Simulation summary

According to r²SCAN+rVV10, Ge2BiO3 (C2/m) has a formation energy per atom of -1.11 eV/atom. At the r²SCAN+D3(BJ) level, Ag2BiSbS2Cl4 (Amm2) shows a formation energy per atom of -0.73 eV/atom. According to MS-B86bl, Mo3Ru2 (R-3m) (remark: doubtful: it includes the strain energy of another functional's geometry) has a formation energy per atom of 0.25 eV/atom. At the PET-OMat-S (machine-learned potential) level, NbMo2S4 (C2/m) shows a formation energy per atom of -0.77 eV/atom. According to GGA-PBEsol, Ca3CdNb2O9 (P-3m1) has a formation energy per atom of -2.61 eV/atom. At the r²SCAN level, MnIrCoAl (P4_222) shows a formation energy per atom of -0.56 eV/atom. At the BEEF-vdW level, MgBeZn2Se4 (I-42m) shows a formation energy per atom of -0.86 eV/atom. At the DFT-LDA level, Be12Ta (I4/mmm) (remark: doubtful: it includes the strain energy of another functional's geometry) shows a formation energy per atom of -0.13 eV/atom. At the r²SCAN level, FeCuSe3 (R-3) (remark: doubtful: it includes the strain energy of another functional's geometry) shows a formation energy per atom of -0.11 eV/atom. At the r²SCAN level, La2NiZnO6 (C2/m) (remark: doubtful: it includes the strain energy of another functional's geometry) shows a formation energy per atom of -2.59 eV/atom. According to r²SCAN, Ta3Mo5 (R32) has a formation energy per atom of 0.00 eV/atom. According to MS-B86bl, K2SrPbI6 (Fm-3m) (remark: doubtful: it includes the strain energy of another functional's geometry) has a formation energy per atom of -1.27 eV/atom.